DFT results

The Mn interstitial (Mn_i) in Si-I (charge state +2, total spin 5/2, approximate point group Td (-43m)) was studied in r²SCAN on HSE06 geometries, where its net spin on all the Mn atoms equals 3.87 electrons and its net spin on all the Si atoms equals 1.13 electrons.